crystal; symmetry; system; method; remark; d_NN(Ag–Te) at q = +2 [Å]; Ag off-site displacement, q = +2 [Å]; d_NN(Ag–Te) at q = 0 [Å]; Ag off-site displacement, q = 0 [Å]; d_NN(Ag–Te) at q = -1 [Å]; Ag off-site displacement, q = -1 [Å]
cubic Mg₃CdTe₄; P-43m; point defect Ag_Cd, chemically ordered alloy; DD-RSH-CAM; this charge state isn't settled; 2.65; 1.02; 2.80; 0.06; 2.83; 0.01